Calculated properties

Calculations on Ni2AuIn4 in R-3m with SevenNet-l3i5 (machine-learned potential) yield a lowest optical phonon at the zone centre (negative if imaginary) of 53.32 cm⁻¹.
With HISS, we obtain for C$_{12}$H$_{24}$N$_{2}$S$_{2}$ in P-1, No. 2 (at 4.5 GPa) a calculated smallest direct gap of 3.183 eV.